Calculated properties

amorphous Si3N4 with 4.3 NH2 and 4.3 NH per 100 Å² of surface, Mo(CO)6 adsorbed on a full inhibitor layer of pivalic acid (bound by tBuCOOH + NH2* → C5H9O2* + NH3; 3.4 per nm²), less one molecule per cell,, 1.16 nm² cell, gas at 10 Pa
functional: transition-state theory on ωB97M-V//r²SCAN+rVV10
remark: not checked against measurements; one patch of a glass that a learned potential made; the slab has a lower form; with estimated vibrations
log10 of the equilibrium fractional coverage of the molecular (non-dissociated) precursor state at 250 °C, ignoring its reactions: -7.0

TiN(100) (clean surface), bis(cyclopentadienyl)ruthenium adsorbed on a full inhibitor layer of butylphosphonic acid (bound by BuPO3H2 → PC4H10O3* + ½ H2; 5.6 per nm²), less one molecule per cell,, 1.78 nm² cell, gas at 10 Pa
functional: transition-state theory on r²SCAN+rVV10
remark: not checked against measurements; with estimated vibrations
log10 of the equilibrium fractional coverage of the molecular (non-dissociated) precursor state at 250 °C, ignoring its reactions: -7.3

amorphous TiO2 with 4.1 OH per nm², HfCl4 adsorbed on a full inhibitor layer of bis(dimethylamino)dimethylsilane (bound by SiMe2(NMe2)2 + H* → SiC4H12N* + C2H7N; 2.0 per nm²), 1.46 nm² cell, gas at 10 Pa
functional: transition-state theory on HSE06-D3(BJ)//r²SCAN+rVV10
remark: not checked against measurements; one patch of a glass that a learned potential made; with estimated vibrations
log10 of the equilibrium fractional coverage of the molecular (non-dissociated) precursor state at 250 °C, ignoring its reactions: -0.2

non-crystalline SiO2 with 4.1 surface OH groups per square nanometer, bis(cyclopentadienyl)ruthenium adsorbed on a full inhibitor layer of trimethoxy(propyl)silane (bound by Si(nPr)(OMe)3 + H* → SiC5H13O2* + CH4O; 2.8 per nm²), less one molecule per cell,, 1.45 nm² cell, gas at 10 Pa
functional: transition-state theory on optB88-vdW//r²SCAN+rVV10
remark: not checked against measurements; one patch of a glass that a learned potential made; the slab has a lower form; with estimated vibrations
log10 of the equilibrium fractional coverage of the molecular (non-dissociated) precursor state at 250 °C, ignoring its reactions: -3.9

clean Pt(111), MoO2Cl2 adsorbed on a full inhibitor layer of 3-hexyne (bound by hexyne → C6H9* + ½ H2; 3.0 per nm²), less one molecule per cell,, 1.67 nm² cell, gas at 10 Pa
functional: transition-state theory on rev-vdW-DF2//r²SCAN+rVV10
remark: not checked against measurements; with estimated vibrations
log10 of the equilibrium fractional coverage of the molecular (non-dissociated) precursor state at 400 °C, ignoring its reactions: -5.4

non-crystalline Al2O3 with 7.2 surface OH groups per square nanometer, MoO2Cl2 adsorbed on a full inhibitor layer of tris(dimethylamino)(methyl)silane (bound by SiMe(NMe2)3 + H* → SiC5H15N2* + C2H7N; 1.8 per nm²), less one molecule per cell,, 1.11 nm² cell, gas at 10 Pa
functional: transition-state theory on rev-vdW-DF2//r²SCAN+rVV10
remark: not checked against measurements; one patch of a glass that a learned potential made; the slab has a lower form; with estimated vibrations
log10 of the equilibrium fractional coverage of the molecular (non-dissociated) precursor state at 400 °C, ignoring its reactions: -4.8

non-crystalline HfO2 with 6.7 surface OH groups per square nanometer, H2O adsorbed on a full inhibitor layer of 3-hexyne (bound by hexyne + H* → C6H11*; 2.5 per nm²), 1.19 nm² cell, gas at 10 Pa
functional: transition-state theory on optB88-vdW//r²SCAN+rVV10
remark: r2SCAN+rVV10 missed its lab check on layers' densities and losses; one patch of a glass that a learned potential made
log10 of the equilibrium fractional coverage of the molecular (non-dissociated) precursor state at 250 °C, ignoring its reactions: -3.5

clean W(110), Mo(CO)6 adsorbed on a full inhibitor layer of trimethoxy(propyl)silane (bound by Si(nPr)(OMe)3 → SiC5H13O2* + CH2O* + ½ H2; 2.0 per nm²), less one molecule per cell,, 1.48 nm² cell, gas at 10 Pa
functional: transition-state theory on optB88-vdW//r²SCAN+rVV10
remark: not checked against measurements; the reference layer relaxed to a lower form; with estimated vibrations
log10 of the equilibrium fractional coverage of the molecular (non-dissociated) precursor state at 250 °C, ignoring its reactions: -6.5

non-crystalline Ta2O5 with 4.7 surface OH groups per square nanometer, HfCl4 adsorbed on a full inhibitor layer of (dimethylamino)trimethylsilane (bound by SiMe3(NMe2) + H* → SiC3H9* + C2H7N; 3.9 per nm²), less one molecule per cell,, 1.27 nm² cell, gas at 10 Pa
functional: transition-state theory on rev-vdW-DF2//r²SCAN+rVV10
remark: not checked against measurements; one patch of a glass that a learned potential made; the slab has a lower form; with estimated vibrations
log10 of the equilibrium fractional coverage of the molecular (non-dissociated) precursor state at 250 °C, ignoring its reactions: -7.9

clean Cu(111), tricarbonyl(trimethylenemethane)ruthenium adsorbed on a full inhibitor layer of butanethiol (bound by BuSH → C4H9S* + ½ H2; 6.1 per nm²), 1.48 nm² cell, gas at 10 Pa
functional: transition-state theory on r²SCAN+rVV10
remark: not checked against measurements; with estimated vibrations
log10 of the equilibrium fractional coverage of the molecular (non-dissociated) precursor state at 250 °C, ignoring its reactions: -11.4

clean Ru(0001), MoCl5 adsorbed on a full inhibitor layer of acetylacetone (enol) (bound by Hacac → C5H7O2* + ½ H2; 2.5 per nm²), 1.57 nm² cell, gas at 10 Pa
functional: transition-state theory on rev-vdW-DF2//r²SCAN+rVV10
remark: not checked against measurements; it binds more strongly between the inhibitors; the adsorbed precursor is ionized, so this holds only at about one per cell; with estimated vibrations
log10 of the equilibrium fractional coverage of the molecular (non-dissociated) precursor state at 400 °C, ignoring its reactions: -2.5

clean Mo(110), H2 adsorbed on a full inhibitor layer of 3-hexyne (bound by hexyne → C6H9* + ½ H2; 3.3 per nm²), 1.54 nm² cell, gas at 10 Pa
functional: transition-state theory on optB88-vdW//r²SCAN+rVV10
remark: r2SCAN+rVV10 missed its lab check on layers' densities and losses; the reference surface relaxed to a lower form
log10 of the equilibrium fractional coverage of the molecular (non-dissociated) precursor state at 250 °C, ignoring its reactions: -10.3

amorphous Si2N2O (1.7 NH2/nm², 3.4 OH/nm², 3.4 NH/nm²), Ge2H6 adsorbed, 1.18 nm² cell, gas at 10 Pa
functional: transition-state theory on rev-vdW-DF2//r²SCAN+rVV10
remark: not checked against measurements; one patch of a glass that a learned potential made; the slab has a lower form
log10 of the equilibrium fractional coverage of the molecular (non-dissociated) precursor state at 250 °C, ignoring its reactions: -8.8

amorphous WO3 with 4.1 × 10¹⁴ OH/cm² (model of W native oxide), bis(acetylacetonato)dicarbonylruthenium adsorbed, 1.46 nm² cell, gas at 10 Pa
functional: transition-state theory on optB88-vdW//r²SCAN+rVV10
remark: not checked against measurements; one patch of a glass that a learned potential made
log10 of the equilibrium fractional coverage of the molecular (non-dissociated) precursor state at 250 °C, ignoring its reactions: -2.8

Si(100)-(2×1) with H-Si-Si-H surface dimers (one H per dimer atom), aniline adsorbed, 1.18 nm² cell, gas at 10 Pa
functional: transition-state theory on ωB97M-V//r²SCAN+rVV10
remark: not checked against measurements
log10 of the equilibrium fractional coverage of the molecular (non-dissociated) precursor state at 250 °C, ignoring its reactions: -8.4

bare Ge(100), with buckled dimers (p(2×2)), PH3 adsorbed, 1.28 nm² cell, gas at 10 Pa
functional: transition-state theory on optB88-vdW//r²SCAN+rVV10
remark: not checked against measurements
log10 of the equilibrium fractional coverage of the molecular (non-dissociated) precursor state at 250 °C, ignoring its reactions: -3.7